Simulation summary

Q: What does RPBE give for the (110) surface of Gd2RuCd in Fm-3m (slab: large)?
A: The adsorption energy of CO by RPBE is -1.91 eV.

Task: estimate the r2SCAN+rVV10 result for Rb2SiF6 in Fm-3m.
Answer: net magnetic moment 0.0 μB/atom

Q: What does r2SCAN+rVV10 give for keithconnite (Pd₂₀Te₇)?
A: The density is 10.98 g/cm³, the energy above competing phases is -8 meV/atom, the cohesive energy is 4.24 eV/atom and the states at Fermi level is 0.47 per eV per atom.

Q: What does r2SCAN meta-GGA give for the (10-13) surface of Sc3As2S in P-3m1?
A: The work function is 3.6 eV.